Gd3AmS6 (P21/m) by DFT-r2SCAN -> dNN(Gd–S) 2.69 Å, dNN(Am–S) 2.86 Å
Hg₂SiF₆ (P1̄) by r2SCAN+rVV10 -> dNN(Si–F) 1.68 Å, dNN(Hg–F) 2.20 Å